{"compound": "MgGeO3", "space_group": "No. 146", "system": "biaxial ε∥ = -2.4%, (0001) plane", "method": "DFT-r2SCAN", "energy relative to the unstrained structure [meV/atom]": 16.61, "average in-plane stress (tensile positive) [GPa]": -11.61}
{"compound": "SnZrV2Se8", "space_group": "P2/m", "system": "at 1 GPa", "method": "r2SCAN+D3(BJ)", "a-axis lattice constant [Å]": 6.337, "b-axis length [Å]": 3.611, "lattice constant c [Å]": 11.84, "D_calc [g cm⁻³]": 5.783, "average nearest-neighbor distance [Å]": 2.592, "average nearest-neighbor distance at the 6-coordinate Sn site [Å]": 2.677}
{"compound": "MgHg2Zn2S5", "space_group": "C2221", "method": "PET-OMat-S (machine-learned potential)", "remark": "without LO-TO splitting", "highest optical phonon frequency at Γ [cm-1]": 347}
{"compound": "Zn2NbGe", "space_group": "No. 123", "method": "PET-MAD-S 1.6 (machine-learned potential)", "formation energy per atom [eV atom⁻¹]": -0.20}
{"compound": "Os9O10", "space_group": "P-1", "method": "MACE-MPA-0 (machine-learned potential)", "shear modulus (VRH average) [GPa]": 52.73, "Young's modulus (Voigt–Reuss–Hill average) [GPa]": 143.0, "Voigt-Reuss-Hill Poisson ratio ν_VRH": 0.356, "longitudinal sound velocity vl (polycrystalline) [km s⁻¹]": 4.136, "aggregate shear-wave velocity VS [km s⁻¹]": 1.958, "θD from elastic constants [K]": 287.3}
{"compound": "BiSnNi2Au2", "space_group": "No. 63", "method": "DFT-r2SCAN", "D_calc [g cm⁻³]": 12.61, "average nearest-neighbor distance [Å]": 2.664, "a-axis lattice constant [Å]": 5.966, "b-axis length [Å]": 12.35, "lattice constant c [Å]": 5.995, "average nearest-neighbor distance at the 12-coordinate Ni site [Å]": 2.795}
{"compound": "GaInO3 II", "system": "+0.75% [1-100]/[0001] shear strain", "method": "M06-HF", "calculated Eg^dir [eV]": 11.69, "observed": "unstrained GaInO3 (β-Ga2O3 type, C2/m): band gap 3.3 eV (approximate)"}
{"compound": "In2V3Ta3", "space_group": "No. 107", "method": "MACE-MPA-0 (machine-learned potential)", "formation energy per atom [eV atom⁻¹]": 0.07}